Calculated properties

## tetragonal AuCu4 (space group I4/mmm)
HSE12s results
density of states within about 0.2 eV of the Fermi level: 0.219 states/eV per atom

## monoclinic Pb2SnZnS4 (space group Pm)
PET-OMAD-S (machine-learned potential) results
volume: 27 Å³ per atom